DFT results

## clean (0001) surface of ruthenium, bis(diethylamino)silane adsorbed on a full inhibitor layer of aniline (bound by aniline → C6H6N* + ½ H2; 1.9 per nm²), 1.57 nm² surface unit cell
transition-state theory on r²SCAN+rVV10 results
remark: not checked against measurements; with estimated vibrations
Arrhenius activation energy of molecular desorption (250 °C): 2.46 eV
log10 of the prefactor of molecular desorption in s⁻¹ (250 °C): 20.5
log10 of the rate constant of molecular desorption in s⁻¹ (150 °C): -8.8
log10 of the rate constant of molecular desorption in s⁻¹ (250 °C): -3.2
log10 of the rate constant of molecular desorption in s⁻¹ (350 °C): 0.6

## amorphous SiO2 film surface with an areal OH density of 4.1/nm², HfCl4 adsorbed on a full inhibitor layer of CF3COOH (bound by CF3COOH + OH* → C2O2F3* + H2O; 3.4 per nm²), less one molecule per cell,, 1.45 nm² surface unit cell
transition-state theory on HSE06-D3(BJ)//r²SCAN+rVV10 results
remark: not checked against measurements; one patch of a glass that a learned potential made; the slab has a lower form; with estimated vibrations
Arrhenius activation energy of molecular desorption (250 °C): 0.91 eV
log10 of the rate constant of molecular desorption in s⁻¹ (150 °C): 6.9
log10 of the rate constant of molecular desorption in s⁻¹ (250 °C): 9.0
log10 of the rate constant of molecular desorption in s⁻¹ (350 °C): 10.4

## OH/NH-covered β-Si3N4(0001), with 6.0 OH nm⁻² and 6.0 NH nm⁻², bis(ethylcyclopentadienyl)ruthenium adsorbed on a full inhibitor layer of (dimethylamino)trimethylsilane (bound by SiMe3(NMe2) + H* → SiC3H9* + C2H7N; 2.0 per nm²), less one molecule per cell,, 1.50 nm² surface unit cell
transition-state theory on ωB97M-V//r²SCAN+rVV10 results
remark: not checked against measurements; the slab has a lower form; with estimated vibrations
Arrhenius activation energy of molecular desorption (250 °C): 1.13 eV
log10 of the rate constant of molecular desorption in s⁻¹ (150 °C): 4.8
log10 of the rate constant of molecular desorption in s⁻¹ (250 °C): 7.4
log10 of the rate constant of molecular desorption in s⁻¹ (350 °C): 9.1

## amorphous Al2O3 film surface with an areal OH density of 7.2/nm², isopropoxodimethylaluminium adsorbed on a full inhibitor layer of acetylacetone (enol) (bound by Hacac + OH* → C5H7O2* + H2O; 3.6 per nm²), less one molecule per cell,, 1.11 nm² surface unit cell
transition-state theory on HSE06-D3(BJ)//r²SCAN+rVV10 results
remark: not checked against measurements; a better pose may have been missed; one patch of a glass that a learned potential made; the slab has a lower form; with estimated vibrations
Arrhenius activation energy of molecular desorption (250 °C): 1.18 eV
log10 of the rate constant of molecular desorption in s⁻¹ (150 °C): 6.5
log10 of the rate constant of molecular desorption in s⁻¹ (250 °C): 9.2
log10 of the rate constant of molecular desorption in s⁻¹ (350 °C): 11.0

## bare W(110), MoCl5 adsorbed on a full inhibitor layer of aniline (bound by aniline → C6H6N* + ½ H2; 2.0 per nm²), 1.48 nm² cell
transition-state theory on rev-vdW-DF2//r²SCAN+rVV10 results
remark: not checked against measurements; with estimated vibrations
Arrhenius activation energy of molecular desorption (400 °C): 3.25 eV
log10 of the rate constant of molecular desorption in s⁻¹ (250 °C): -12.7
log10 of the rate constant of molecular desorption in s⁻¹ (400 °C): -5.7
log10 of the rate constant of molecular desorption in s⁻¹ (550 °C): -1.3

## amorphous HfO2 film surface with an areal OH density of 6.7/nm², tetrakis(dimethylamido)hafnium adsorbed on a full inhibitor layer of hexamethyldisilazane (bound by SiMe3(NHSiMe3) + H* → SiC3H9* + SiC3H11N; 2.5 per nm²), 1.19 nm² surface unit cell
transition-state theory on HSE06-D3(BJ)//r²SCAN+rVV10 results
remark: not checked against measurements; one patch of a glass that a learned potential made; with estimated vibrations
Arrhenius activation energy of molecular desorption (250 °C): 0.81 eV
log10 of the rate constant of molecular desorption in s⁻¹ (150 °C): 9.4
log10 of the rate constant of molecular desorption in s⁻¹ (250 °C): 11.3
log10 of the rate constant of molecular desorption in s⁻¹ (350 °C): 12.5